Simulation summary

[Stillinger-Weber (force field)] ZnHg3Cd4Te8 [C2]: volume = 33.1 Å³ per atom
[PBE] Pb3SSeTe [P3m1]: volume = 30.7 Å³ per atom
[PBE+D3(BJ)] ZrSn2S3Se3 [P3m1]: volume = 23.4 Å³ per atom
[PET-MAD-S 1.6 (machine-learned potential)] Pt6GeSi2 [P-6]: volume = 14.9 Å³ per atom
[SevenNet-0 (machine-learned potential)] VMnAlB2 [Amm2]: volume = 9.7 Å³ per atom
[MACE-MPA-0+D3(BJ) (machine-learned potential)] Ba3SrTaNbO9 [P3m1]: volume = 15.8 Å³ per atom
[PET-OMAD-S+D3(BJ) (machine-learned potential)] ordered BeBr1.5Cl0.5 [Cm]: volume = 23.6 Å³ per atom
[r2SCAN+rVV10] Ba2Sr2IrRhO8 [Amm2] (remark: doubtful): volume = 14.5 Å³ per atom